DFT results

formula & symmetry & theory & result \\
\hline
triclinic C$_{10}$H$_{10}$N$_5$O$_6$V & P$\bar{1}$, no. 2 & r²SCAN+rVV10 shifted to the HSE06 gap & long-wavelength index of refraction 1.78; high-frequency dielectric constant ε$_∞$ 3.16; refractive index n (λ = 589 nm) 1.82; birefringence Δn at long wavelengths 0.194; birefringence value (Δn) at λ = 589 nm 0.216; Abbe coefficient 24 \\
monoclinic C$_{12}$H$_8$CoCuN$_8$O$_4$ & C2/c, no. 15 & r²SCAN+rVV10 & calculated band gap 1.0 eV \\